r²SCAN gives a neutral Ta-site vacancy (V_{Ta}) (site 1 of 2) in HfTa2NbC4 (#25) (32 atoms per supercell, pure elements as reference) (remark: doubtful) a formation enthalpy of 5.0 eV.
PET-OMAD-S (machine-learned potential) predicts that a neutral N-site vacancy (V_{N}) (5-fold site) in ScHf6N8 (#225) (60 atoms per supercell, pure elements as reference) has a formation enthalpy of 3.7 eV.
PET-OMat-S (machine-learned potential) predicts that neutral antisite Sb on the Ga sublattice (Sb_{Ga}) (next to 1 P and 3 Sb) in ordered Ga0.6Al0.4P0.4Sb0.6 (#160) (30 atoms per supercell, pure elements as reference) has a formation enthalpy of 2.0 eV.
r2SCAN+rVV10 gives neutral Ar at an interstitial site (Ar_{i}) in Ag14InSn (#123) (32 atoms per supercell, pure elements as reference) a formation enthalpy of 6.6 eV.